formula & symmetry & system & theory & computed smallest direct gap [eV] \\
\hline
tetragonal AlCd2AgO4 (1 0 0) surface & I-42m, No. 121 & 5.1 Å thick & HSE12s & 2.258 \\